Simulation summary

- reaction RhCl3* + Si* → RhCl2* + SiCl* on Si-terminated MnP-type RhSi(011) (axes b < a < c) precovered with 12.6 Si per nm², 1.58 nm² surface supercell: r2SCAN+rVV10//rev-vdW-DF2 (remark: the same calculation in rev-vdW-DF2 missed its lab check on clean surfaces' barriers; the barrier may be too high, as the path starts above the reactants' lowest state; the surface itself rearranges; the layer rearranges into a higher form than its reference, and a lower one may exist; the search may have missed a lower arrangement of the layer; the clean surface's value is doubtful; further bonds break past the saddle) energy of the transition state less that on the clean surface, both relative to the gas 1.10 eV